Task: estimate the r²SCAN result for hexagonal rubidium scandium hafnium nitride RbSc₂Hf₅N₈ in P6₃/mmc, No. 194.
Answer: elongation of the equilibrium shape 1, flatness of the equilibrium shape 7.05, share of the equilibrium shape on its main form of face 79 % and mean surface energy of the equilibrium shape 0.74 J/m²

Q: What does r²SCAN give for orthorhombic hafnium zirconium carbide HfZr₃C₄ in Cmmm, No. 65?
A: The elongation of the equilibrium shape is 1, the flatness of the equilibrium shape is 1, the mean surface energy of the equilibrium shape is 1.76 J/m², the formation energy of a 5 nm particle is -0.810 eV per atom and the sphericity of the equilibrium shape is 0.81.

Q: What does r²SCAN+rVV10 give for antiperovskite Sr3SnO in Pm-3m?
A: The elongation of the equilibrium shape is 1, the flatness of the equilibrium shape is 1, the mean surface energy of the equilibrium shape is 0.88 J/m², the formation energy of a 5 nm particle is -1.558 eV per atom and the sphericity of the equilibrium shape is 0.96.

Task: estimate the r²SCAN result for rhombohedral lanthanum yttrium hafnium nitride La₃Y₂Hf₅N₁₀ in R-3m, No. 166.
Answer: elongation of the equilibrium shape 1, flatness of the equilibrium shape 1.01, share of the equilibrium shape on its main form of face 94 %, mean surface energy of the equilibrium shape 1.29 J/m², formation energy of a 5 nm particle -1.710 eV per atom and sphericity of the equilibrium shape 0.83

Q: What does r²SCAN give for orthorhombic palladium selenide Pd₁₅Se₂ in Pmma, No. 51?
A: The elongation of the equilibrium shape is 1.01, the flatness of the equilibrium shape is 2.47, the share of the equilibrium shape on its main form of face is 51 %, the mean surface energy of the equilibrium shape is 0.88 J/m², the formation energy of a 5 nm particle is 0.059 eV per atom and the sphericity of the equilibrium shape is 0.81.

Task: estimate the r²SCAN+rVV10 result for trigonal Hf₁₆Ta₂CdGa₄C₁₂Bi₄ in P-3m1, No. 164.
Answer: elongation of the equilibrium shape 1, flatness of the equilibrium shape 10.02, share of the equilibrium shape on its main form of face 84 % and mean surface energy of the equilibrium shape 0.59 J/m²

Task: estimate the r²SCAN result for hexagonal molybdenum phosphide Mo₅P₆ in P-62m, No. 189.
Answer: elongation of the equilibrium shape 1, flatness of the equilibrium shape 1, share of the equilibrium shape on its main form of face 39 %, mean surface energy of the equilibrium shape 1.80 J/m², formation energy of a 5 nm particle -0.313 eV per atom and sphericity of the equilibrium shape 0.97

Q: What does r²SCAN give for rhombohedral mercury zirconium nitride Hg₄Zr₁₁N₁₀ in R-3m, No. 166?
A: The elongation of the equilibrium shape is 1, the flatness of the equilibrium shape is 3.13, the share of the equilibrium shape on its main form of face is 62 %, the mean surface energy of the equilibrium shape is 0.98 J/m² and the formation energy of a 5 nm particle is -1.416 eV per atom.

Q: What does r²SCAN give for monoclinic holmium scandium selenide Ho₂Sc₃Se₆ in C2/m, No. 12?
A: The elongation of the equilibrium shape is 1.01, the flatness of the equilibrium shape is 1, the share of the equilibrium shape on its main form of face is 66 %, the mean surface energy of the equilibrium shape is 0.53 J/m², the formation energy of a 5 nm particle is -1.905 eV per atom and the sphericity of the equilibrium shape is 0.81.

Task: estimate the r²SCAN result for monoclinic radium titanium oxide Ra₄TiO₆ in C2/m, No. 12.
Answer: elongation of the equilibrium shape 1.08, flatness of the equilibrium shape 1.63, share of the equilibrium shape on its main form of face 48 %, mean surface energy of the equilibrium shape 0.47 J/m², formation energy of a 5 nm particle -2.830 eV per atom and sphericity of the equilibrium shape 0.81

Task: estimate the r²SCAN result for triclinic RbTlCa₆Nb₁₆O₃₂ in P1, No. 1.
Answer: elongation of the equilibrium shape 1.03, flatness of the equilibrium shape 4.54, share of the equilibrium shape on its main form of face 71 %, mean surface energy of the equilibrium shape 0.68 J/m², formation energy of a 5 nm particle -2.684 eV per atom and sphericity of the equilibrium shape 0.62

Q: What does r²SCAN give for monoclinic La-Ni-Ir compound La₄Ni₃Ir in Pm, No. 6?
A: The elongation of the equilibrium shape is 1.15, the flatness of the equilibrium shape is 1.03, the share of the equilibrium shape on its main form of face is 14 %, the mean surface energy of the equilibrium shape is 0.91 J/m², the formation energy of a 5 nm particle is -0.230 eV per atom and the sphericity of the equilibrium shape is 0.94.

Q: What does r²SCAN+rVV10 give for tetragonal Hf₂ZrGe₃Sb₂Te in P4/nmm, No. 129?
A: The elongation of the equilibrium shape is 1, the flatness of the equilibrium shape is 1.98, the share of the equilibrium shape on its main form of face is 42 %, the mean surface energy of the equilibrium shape is 1.05 J/m², the formation energy of a 5 nm particle is -0.475 eV per atom and the sphericity of the equilibrium shape is 0.87.

Q: What does r²SCAN give for BaLaO in P4/nmm?
A: The elongation of the equilibrium shape is 1, the flatness of the equilibrium shape is 1.24, the share of the equilibrium shape on its main form of face is 31 %, the mean surface energy of the equilibrium shape is 0.46 J/m², the formation energy of a 5 nm particle is -1.882 eV per atom and the sphericity of the equilibrium shape is 0.92.

Q: What does r²SCAN+rVV10 give for monoclinic Na₂Si₇As₆ in C2/m, No. 12?
A: The elongation of the equilibrium shape is 2.31, the flatness of the equilibrium shape is 1.93, the share of the equilibrium shape on its main form of face is 54 %, the mean surface energy of the equilibrium shape is 0.40 J/m², the formation energy of a 5 nm particle is -0.125 eV per atom and the sphericity of the equilibrium shape is 0.70.

Task: estimate the r²SCAN result for trigonal Li-Ru compound LiRu₉ in P-3m1, No. 164.
Answer: elongation of the equilibrium shape 1, flatness of the equilibrium shape 3.51, share of the equilibrium shape on its main form of face 65 %, mean surface energy of the equilibrium shape 1.47 J/m², formation energy of a 5 nm particle 0.241 eV per atom and sphericity of the equilibrium shape 0.69

Task: estimate the r²SCAN result for monoclinic cesium sodium titanium oxide Cs₃Na₂Ti₈O₁₈ in Cm, No. 8 (remark: with most of the surface rearranged).
Answer: elongation of the equilibrium shape 1.1, flatness of the equilibrium shape 2.51, share of the equilibrium shape on its main form of face 53 %, mean surface energy of the equilibrium shape 0.38 J/m², formation energy of a 5 nm particle -2.931 eV per atom and sphericity of the equilibrium shape 0.74

Q: What does r²SCAN+rVV10 give for monoclinic Cs-Li-Zn-Al compound CsLiZn₁₂Al₂ in Cm, No. 8?
A: The elongation of the equilibrium shape is 1.02, the flatness of the equilibrium shape is 1.01, the share of the equilibrium shape on its main form of face is 17 %, the mean surface energy of the equilibrium shape is 0.82 J/m², the formation energy of a 5 nm particle is 0.098 eV per atom and the sphericity of the equilibrium shape is 0.96.

Task: estimate the r²SCAN+rVV10 result for tetragonal K₂BaGa₄Si₈Te₂₄ in P422, No. 89.
Answer: elongation of the equilibrium shape 2.84, flatness of the equilibrium shape 1, share of the equilibrium shape on its main form of face 39 %, mean surface energy of the equilibrium shape 0.25 J/m², formation energy of a 5 nm particle -0.280 eV per atom and sphericity of the equilibrium shape 0.83

Q: What does r²SCAN give for orthorhombic YAsS in Pnma, No. 62?
A: The elongation of the equilibrium shape is 1.09, the flatness of the equilibrium shape is 1.23, the share of the equilibrium shape on its main form of face is 49 %, the mean surface energy of the equilibrium shape is 0.71 J/m², the formation energy of a 5 nm particle is -1.676 eV per atom and the sphericity of the equilibrium shape is 0.90.

Task: estimate the r²SCAN result for cubic scandium gallium nitride Sc₆Ga₂N in Fm-3m, No. 225.
Answer: elongation of the equilibrium shape 1, flatness of the equilibrium shape 1, share of the equilibrium shape on its main form of face 43 %, mean surface energy of the equilibrium shape 1.31 J/m², formation energy of a 5 nm particle -0.637 eV per atom and sphericity of the equilibrium shape 0.95

Task: estimate the r²SCAN+rVV10 result for tetragonal samarium thallium silicide Sm₅TlSi₂ in I4/mcm, No. 140.
Answer: elongation of the equilibrium shape 1, flatness of the equilibrium shape 1.08, share of the equilibrium shape on its main form of face 23 %, mean surface energy of the equilibrium shape 1.24 J/m², formation energy of a 5 nm particle -0.408 eV per atom and sphericity of the equilibrium shape 0.98

Task: estimate the r²SCAN+rVV10 result for orthorhombic Sc₅Sb₂Te₂ in Cmce, No. 64.
Answer: elongation of the equilibrium shape 1.02, flatness of the equilibrium shape 1.15, share of the equilibrium shape on its main form of face 25 %, mean surface energy of the equilibrium shape 0.96 J/m², formation energy of a 5 nm particle -0.919 eV per atom and sphericity of the equilibrium shape 0.95

Q: What does r²SCAN give for 5H polytype of BaIrO₃?
A: The elongation of the equilibrium shape is 1.19, the flatness of the equilibrium shape is 1.01, the share of the equilibrium shape on its main form of face is 35 %, the mean surface energy of the equilibrium shape is 0.92 J/m², the formation energy of a 5 nm particle is -1.690 eV per atom and the sphericity of the equilibrium shape is 0.93.

Task: estimate the r²SCAN+rVV10 result for orthorhombic potassium strontium nickel germanide KSr₂Ni₅Ge₅ in Amm2, No. 38.
Answer: elongation of the equilibrium shape 1.11, flatness of the equilibrium shape 1.83, share of the equilibrium shape on its main form of face 38 %, mean surface energy of the equilibrium shape 0.86 J/m², formation energy of a 5 nm particle -0.214 eV per atom and sphericity of the equilibrium shape 0.87

Q: What does r²SCAN give for ScHf5O11(OH) in P21/c?
A: The elongation of the equilibrium shape is 1.14, the flatness of the equilibrium shape is 2.53, the share of the equilibrium shape on its main form of face is 53 %, the mean surface energy of the equilibrium shape is 1.01 J/m², the formation energy of a 5 nm particle is -3.478 eV per atom and the sphericity of the equilibrium shape is 0.78.

Q: What does r²SCAN give for trigonal gadolinium bismuth oxide Gd₁₇BiO₂₇ in P3, No. 143?
A: The elongation of the equilibrium shape is 1.

Task: estimate the r²SCAN result for orthorhombic platinum silicide Pt₄Si₇ in Pnma, No. 62.
Answer: elongation of the equilibrium shape 1.11, flatness of the equilibrium shape 1.16, share of the equilibrium shape on its main form of face 25 %, mean surface energy of the equilibrium shape 1.16 J/m², formation energy of a 5 nm particle -0.286 eV per atom and sphericity of the equilibrium shape 0.91

Task: estimate the r²SCAN+rVV10 result for zincblende AlP in F-43m, No. 216.
Answer: elongation of the equilibrium shape 1, flatness of the equilibrium shape 1, share of the equilibrium shape on its main form of face 99 %, mean surface energy of the equilibrium shape 1.17 J/m², formation energy of a 5 nm particle -0.531 eV per atom and sphericity of the equilibrium shape 0.91

Q: What does r²SCAN give for orthorhombic lanthanum scandium zirconium nitride La₂ScZrN₄ in Imma, No. 74?
A: The elongation of the equilibrium shape is 1.02, the flatness of the equilibrium shape is 1.01, the mean surface energy of the equilibrium shape is 0.80 J/m², the formation energy of a 5 nm particle is -1.610 eV per atom and the sphericity of the equilibrium shape is 0.81.

Task: estimate the r²SCAN result for monoclinic titanium iridium platinum germanide Ti₈IrPt₇Ge₈ in Pm, No. 6.
Answer: elongation of the equilibrium shape 1.07, flatness of the equilibrium shape 1.07, share of the equilibrium shape on its main form of face 27 %, mean surface energy of the equilibrium shape 1.66 J/m², formation energy of a 5 nm particle -0.627 eV per atom and sphericity of the equilibrium shape 0.94

Q: What does r²SCAN give for monoclinic hafnium zirconium nitride Hf₅ZrN₅ in C2/m, No. 12?
A: The elongation of the equilibrium shape is 1.01, the flatness of the equilibrium shape is 1.02, the share of the equilibrium shape on its main form of face is 32 %, the mean surface energy of the equilibrium shape is 1.74 J/m², the formation energy of a 5 nm particle is -1.546 eV per atom and the sphericity of the equilibrium shape is 0.83.